Relaxed structures from a DFT study of amorphous Ru50Ta50; melt-quenched

They can include metastable forms, forms that only their symmetry keeps from distorting, and reference structures, such as a clean host or a free molecule. Many lattices were held, and may come from another functional. Learned potentials proposed many of the starting structures, and made any amorphous part.

A cell of the glass (70 Ru and 70 Ta atoms), relaxed in PBEsol with its volume free:
140
Lattice="13.0244 0 0 0 13.0244 0 0 0 13.0244" pbc="T T T"
Ta 8.111 5.316 0.003
Ta 1.973 4.797 0.062
Ta 3.259 1.864 0.191
Ta 11.677 11.79 0.187
Ru 8.382 2.42 0.316
Ru 11.503 8.83 0.292
Ru 11.206 1.446 0.403
Ta 8.984 8.153 0.42
Ru 1.113 12.594 0.393
Ta 0.001 6.848 0.548
Ru 4.561 4.194 0.839
Ta 7.26 10.574 0.8
Ta 4.543 9.174 0.922
Ta 1.169 9.883 0.868
Ru 10.602 6.168 1.342
Ta 9.069 0.102 1.447
Ru 12.462 3.935 1.444
Ta 5.847 6.492 1.415
Ru 5.181 11.783 1.475
Ta 6.013 1.126 1.601
Ta 2.769 7.213 1.729
Ru 9.466 3.952 2.101
Ta 0.161 1.111 2.151
Ta 6.78 3.837 2.184
Ta 1.95 3.142 2.334
Ru 12.183 10.279 2.27
Ta 9.724 10.427 2.251
Ru 7.068 8.632 2.436
Ta 3.094 12.845 2.5
Ru 0.637 8.204 2.754
Ru 3.053 10.051 2.77
Ru 11.287 12.653 2.786
Ta 8.329 6.459 2.908
Ru 4.187 2.301 2.968
Ta 0.671 5.624 2.957
Ta 10.96 7.925 3.072
Ru 7.98 1.561 3.28
Ta 10.611 2.12 3.343
Ru 7.551 11.711 3.27
Ru 0.879 11.82 3.269
Ta 4.022 4.965 3.386
Ru 4.644 7.671 3.414
Ru 5.392 0.051 3.959
Ta 11.05 5.095 3.987
Ta 5.491 10.306 4.028
Ru 12.922 3.098 4.107
Ru 1.73 1.177 4.253
Ru 6.288 5.452 4.261
Ru 8.849 9.286 4.285
Ta 8.653 4.067 4.73
Ru 2.195 6.78 4.668
Ru 11.833 10.797 4.726
Ta 1.355 9.635 4.758
Ta 9.638 12.259 4.787
Ta 6.228 2.801 4.87
Ru 2.541 3.762 5.017
Ru 2.99 11.798 4.96
Ru 12.412 7.62 5.113
Ru 11.95 0.721 5.243
Ru 9.369 6.777 5.232
Ru 6.674 7.969 5.292
Ru 3.695 9.064 5.531
Ta 3.862 1.391 5.584
Ta 7.069 0.274 5.79
Ru 9.159 1.655 5.834
Ta 0.277 5.043 5.751
Ta 4.354 6.504 5.992
Ta 11.175 3.149 6.229
Ta 10.504 9.196 6.199
Ta 7.788 10.556 6.178
Ta 0.66 12.235 6.173
Ta 0.927 2.187 6.559
Ta 4.867 11.78 6.615
Ru 4.984 3.912 6.713
Ru 0.073 9.782 6.916
Ta 6.886 5.536 6.959
Ta 11.236 6.316 7.017
Ta 1.248 7.582 7.023
Ru 9.3 4.71 7.244
Ru 11.04 11.622 7.214
Ta 5.574 9.129 7.339
Ta 2.184 5.041 7.469
Ta 8.349 7.745 7.515
Ta 7.565 2.726 7.555
Ta 2.691 10.23 7.655
Ru 5.387 1.215 7.836
Ru 3.028 2.651 7.853
Ta 2.686 0.059 8.038
Ta 9.092 12.951 8.109
Ru 12.538 3.573 8.222
Ru 3.512 7.698 8.234
Ru 6.837 11.8 8.267
Ta 11.834 0.784 8.417
Ru 9.042 9.965 8.449
Ru 9.818 2.387 8.673
Ta 4.306 5.216 8.931
Ru 0.079 6.109 8.906
Ru 6.084 7.02 8.87
Ru 0.417 11.71 8.883
Ta 11.678 9.645 8.955
Ru 10.395 7.429 9.098
Ru 1.015 1.564 9.349
Ru 1.125 8.826 9.359
Ru 6.093 3.399 9.562
Ta 10.849 4.903 9.701
Ru 8.257 5.551 9.718
Ru 6.482 9.609 9.67
Ta 4.678 11.823 9.701
Ta 6.909 0.927 10.025
Ta 4.021 1.874 10.111
Ta 1.564 3.862 10.078
Ru 10.678 11.724 10.077
Ru 2.516 10.718 10.281
Ta 2.144 6.52 10.502
Ta 4.274 8.662 10.55
Ta 8.163 7.918 10.612
Ta 8.107 11.315 10.608
Ru 11.597 2.613 10.674
Ta 8.504 3.366 10.703
Ta 2.046 0.054 11.021
Ta 12.467 7.712 10.964
Ru 10.285 9.256 11.111
Ru 12.486 0.183 11.204
Ta 6.026 5.786 11.206
Ta 9.748 0.764 11.341
Ru 3.854 4.214 11.292
Ru 13.016 10.46 11.337
Ru 12.828 5.071 11.654
Ru 10.182 6.435 11.705
Ru 5.642 10.758 11.899
Ru 4.841 0.36 12.008
Ru 2.094 8.698 11.967
Ta 6.059 2.822 12.249
Ta 0.524 2.341 12.455
Ru 3.894 6.683 12.539
Ru 6.483 8.162 12.475
Ru 7.344 12.926 12.482
Ta 10.659 3.896 12.686
Ru 9.441 10.991 12.713
Ta 3.29 11.342 12.705

A cell of the glass (70 Ru and 70 Ta atoms), relaxed in PBEsol with its volume free:
140
Lattice="13.0186 0 0 0 13.0186 0 0 0 13.0186" pbc="T T T"
Ta 7.784 7.08 0.048
Ru 4.209 10.868 0.045
Ru 8.297 9.838 0.37
Ru 10.384 5.691 0.488
Ta 12.671 7.098 0.494
Ru 12.593 9.697 0.469
Ru 8.249 12.618 0.58
Ru 12.376 1.62 0.836
Ta 2.152 5.523 0.89
Ru 5.515 6.023 0.943
Ru 5.903 1.057 1.055
Ru 5.789 8.617 1.151
Ru 3.58 2.631 1.412
Ta 6.254 3.717 1.364
Ru 1.876 11.493 1.444
Ru 10.216 8.029 1.496
Ta 6.316 11.217 1.488
Ru 1.662 8.572 1.697
Ta 1.561 0.933 1.798
Ru 8.34 2.147 1.77
Ta 10.492 10.465 1.808
Ru 8.17 5.262 2.102
Ta 10.176 0.378 2.166
Ru 12.408 5.294 2.306
Ta 10.563 3.362 2.544
Ru 3.823 7.21 2.51
Ta 3.799 9.948 2.46
Ta 0.986 3.502 2.641
Ru 12.462 12.097 2.629
Ta 7.881 8.399 2.655
Ta 4.213 12.891 2.729
Ta 3.73 4.648 3.031
Ru 12.279 8.138 3.143
Ru 8.363 11.086 3.054
Ta 10.283 6.206 3.343
Ta 7.158 0.409 3.384
Ta 1.366 6.517 3.361
Ru 5.49 2.542 3.509
Ta 6.123 5.893 3.619
Ta 0.846 10.197 3.626
Ta 12.278 1.371 3.745
Ru 5.636 8.403 3.911
Ru 1.877 12.678 4.127
Ta 7.725 3.626 4.245
Ru 9.928 8.912 4.206
Ru 5.819 11.24 4.161
Ta 2.997 2.124 4.267
Ru 2.751 8.804 4.529
Ta 10.475 11.678 4.552
Ta 9.438 1.537 4.686
Ru 8.256 6.581 4.822
Ta 12.576 4.536 4.987
Ta 3.758 6.578 5.253
Ta 7.65 9.579 5.34
Ta 3.589 11.144 5.323
Ru 4.599 0.515 5.383
Ru 2.116 4.547 5.361
Ru 12.055 9.689 5.448
Ru 0.896 2.068 5.544
Ru 11.318 7.08 5.527
Ru 8.129 12.194 5.604
Ru 12.638 12.551 5.581
Ta 5.116 3.992 5.653
Ta 0.744 7.477 5.764
Ta 9.806 4.547 5.927
Ru 11.381 2.373 6.005
Ta 6.774 1.337 6.25
Ru 4.985 9.187 6.246
Ta 6.342 7.054 6.465
Ta 1.323 10.308 6.67
Ta 1.965 0.046 6.794
Ru 9.794 10.246 6.757
Ta 9.344 7.555 7.03
Ta 6.11 11.417 7.061
Ta 10.148 0.068 7.228
Ru 7.426 4.931 7.182
Ru 8.711 2.548 7.279
Ta 3.119 2.807 7.281
Ru 2.843 8.085 7.3
Ru 0.517 3.511 7.568
Ru 4.329 5.621 7.624
Ta 11.939 5.678 7.681
Ta 1.7 5.798 7.84
Ta 12.177 8.658 7.783
Ru 12.047 11.325 7.826
Ru 12.772 0.894 7.897
Ru 5.769 2.917 7.985
Ru 7.438 9.214 7.978
Ta 4.299 0.238 8.124
Ru 3.485 10.684 8.179
Ru 8.308 11.741 8.428
Ta 10.983 2.586 8.559
Ta 9.619 5.062 8.794
Ta 5.072 8.501 8.792
Ta 6.774 0.748 9.191
Ta 7.235 6.655 9.279
Ru 1.551 9.168 9.301
Ru 10.261 7.537 9.388
Ta 10.052 10.013 9.357
Ta 1.143 11.695 9.364
Ta 1.661 1.524 9.542
Ru 5.841 11.126 9.615
Ru 2.499 4.07 9.722
Ru 9.229 1.1 9.781
Ta 5.044 4.682 9.759
Ta 7.753 3.421 9.885
Ta 13 7.24 9.989
Ta 11.271 12.574 10.049
Ru 4.172 1.861 10.061
Ta 12.906 4.049 10.055
Ta 3.039 6.904 10.139
Ru 3.413 12.188 10.466
Ru 8.17 8.677 10.747
Ru 3.766 9.551 10.685
Ru 12.416 10.07 10.66
Ru 10.196 3.414 10.915
Ru 12.29 1.679 11.003
Ru 11.42 5.828 11.114
Ru 8.904 5.946 11.132
Ta 8.302 11.877 11.065
Ru 5.537 7.202 11.248
Ru 1.185 5.546 11.577
Ru 6.593 4.772 11.804
Ta 6.175 9.702 11.776
Ta 5.833 12.744 11.764
Ru 1.238 0.343 11.894
Ru 1.389 8.222 11.927
Ru 7.57 1.826 12.028
Ta 5.056 2.716 12.035
Ta 10.443 8.346 11.961
Ta 1.785 10.704 12.032
Ru 3.849 5.054 12.086
Ru 10.362 11.044 12.16
Ta 1.901 2.913 12.333
Ta 10.077 1.131 12.368
Ta 3.49 0.392 12.89
Ta 8.889 3.919 12.934
Ta 3.648 8.01 12.941
Ta 12.3 4.012 12.997
Ta 12.349 12.192 13.014

A cell of the glass (70 Ru and 70 Ta atoms), relaxed in PBEsol with its volume free:
140
Lattice="13.041 0 0 0 13.041 0 0 0 13.041" pbc="T T T"
Ru 12.567 1.437 0.225
Ru 1.783 2.712 0.156
Ta 4.727 9.474 0.302
Ru 4.739 12.28 0.269
Ru 5.844 3.035 0.442
Ta 7.633 4.98 0.374
Ta 9.887 0.685 0.488
Ta 10.513 3.583 0.493
Ru 6.078 7.215 0.479
Ru 10.223 11.045 0.465
Ru 1.848 5.683 0.688
Ta 10.489 8.442 0.672
Ta 7.758 9.565 0.901
Ta 2.076 0.154 0.992
Ta 7.01 0.817 0.951
Ru 10.376 5.981 0.955
Ru 2.565 10.58 1.506
Ru 12.592 9.588 1.68
Ru 4.6 5.356 1.806
Ru 3.397 7.816 1.82
Ru 8.453 2.692 1.864
Ta 0.293 3.87 1.948
Ta 12.026 12.371 1.856
Ta 3.283 3.196 2.025
Ta 13.008 6.987 1.994
Ru 8.283 7.398 2.061
Ru 8.383 11.882 2.172
Ru 4.673 1.05 2.293
Ta 5.854 11.545 2.352
Ru 11.247 2.012 2.482
Ta 5.81 8.009 2.862
Ru 1.021 1.381 2.964
Ru 11.304 4.799 3.104
Ta 8.816 5.068 3.139
Ta 9.843 9.941 3.05
Ta 6.217 3.24 3.165
Ta 2.487 5.858 3.243
Ru 10.606 7.337 3.365
Ta 1.872 8.994 3.423
Ta 3.087 12.187 3.384
Ta 9.605 0.454 3.502
Ru 4.375 9.924 3.555
Ru 0.663 11.354 3.599
Ru 6.492 5.77 3.658
Ru 7.291 9.85 3.768
Ru 7.028 0.882 3.897
Ru 9.305 2.871 4.331
Ru 1.539 3.624 4.391
Ta 12.288 8.801 4.361
Ta 3.593 1.812 4.451
Ta 0.083 5.981 4.541
Ta 12.475 0.38 4.606
Ru 4.292 4.436 4.618
Ru 11.088 11.354 4.558
Ta 8.318 7.631 4.714
Ta 12.005 3.174 4.79
Ru 4.278 7.462 4.93
Ta 5.392 12.378 5.105
Ta 8.355 11.612 5.41
Ta 10.512 5.925 5.703
Ta 1.912 0.103 5.776
Ru 8.22 4.822 5.812
Ru 1.753 8.133 5.777
Ru 10.435 0.911 5.939
Ta 3.392 10.289 5.85
Ru 10.395 9.112 6.014
Ta 6.134 9.195 6.016
Ta 5.934 5.91 6.141
Ta 2.465 5.583 6.165
Ta 0.329 10.594 6.161
Ta 8.063 1.79 6.306
Ta 5.373 2.595 6.33
Ru 2.558 2.782 6.667
Ru 10.323 3.353 6.906
Ru 13.001 4.694 6.872
Ta 12.636 7.588 6.969
Ta 10.933 11.773 7.061
Ru 4.187 0.354 7.167
Ta 12.827 1.937 7.188
Ru 7.918 7.492 7.157
Ru 6.397 11.443 7.219
Ru 4.205 4.688 7.599
Ta 4.179 7.623 7.725
Ta 8.803 9.921 7.845
Ru 2.051 11.649 7.828
Ru 8.633 12.827 7.887
Ru 6.789 3.51 8.095
Ru 10.403 7.49 8.14
Ta 1.789 9.097 8.193
Ta 9.32 5.164 8.307
Ru 1.802 6.535 8.463
Ta 4.291 10.679 8.517
Ta 2.12 1.111 8.637
Ru 10.777 1.105 8.637
Ru 6.385 5.995 8.693
Ta 6.303 0.707 8.782
Ta 1.426 3.973 8.813
Ru 12.834 12.43 8.78
Ta 11.751 9.571 8.892
Ru 4.377 2.488 9.015
Ta 6.263 8.987 9.045
Ru 11.509 3.661 9.195
Ta 8.794 2.608 9.347
Ta 12.244 6.02 9.43
Ru 10.304 11.551 9.559
Ru 7.506 11.268 9.741
Ta 8.464 7.442 9.806
Ru 4.013 5.234 10.027
Ru 3.791 12.913 9.989
Ta 13.002 1.728 10.166
Ru 0.528 8.199 10.31
Ta 1.19 11.031 10.277
Ta 3.562 8.71 10.53
Ta 6.047 3.454 10.732
Ru 8.009 4.939 10.741
Ru 2.534 2.996 10.764
Ru 10.798 7.841 10.838
Ta 8.793 0.238 10.875
Ta 5.36 11.243 11.04
Ta 1.787 6.02 11.057
Ta 5.973 6.593 11.077
Ru 6.259 0.766 11.329
Ru 10.732 2.105 11.277
Ru 10.462 4.978 11.295
Ta 9.268 9.971 11.283
Ru 1.614 0.413 11.506
Ru 6.731 9.108 11.54
Ta 11.692 12.617 11.466
Ta 12.91 3.906 11.757
Ta 12.13 9.75 11.879
Ru 2.957 10.905 11.921
Ru 8.214 2.573 12.15
Ta 4.051 1.478 12.322
Ta 12.347 6.534 12.395
Ru 3.724 7.043 12.379
Ru 8.557 7.261 12.379
Ta 3.908 4.431 12.54
Ru 7.64 11.734 12.561
Ta 1.576 8.66 12.982
Ru 0.492 11.468 12.965
